Computed values

monoclinic C₃N₂H₄I [C2/m, No. 12], 2D slab, layer count 1 by rVV10 -> cleavage energy 0.32 J m⁻²
trigonal vanadium(III) chloride [P3̄1m, No. 162], 2D slab, layer count 1 by r2SCAN+D3(BJ) -> cleavage energy 0.22 J m⁻²